Task: estimate the GGA-PBEsol result for the strontium titanium vanadium oxide SrTiV2O8 (P-3m1) (+1.2% biaxial strain in the (11-20) plane).
Answer: volume 14.7 Å³/atom

Q: What does r²SCAN give for Cu3Bi (Pmmn) (on the lattice of Cu3Sn)?
A: The density of states within about 0.2 eV of the Fermi level is 0.262 states/eV per atom.

Q: What does optB86b-vdW give for the titanium gallium nitride Ti6Ga2N (Fm-3m)?
A: The density of states within about 0.2 eV of the Fermi level is 1.368 states/eV per atom.

Task: estimate the MACE-MPA-0 (machine-learned potential) result for intermetallic Mn4Fe3Al (Immm).
Answer: lowest optical phonon at the zone centre (negative if imaginary) 126.7 cm⁻¹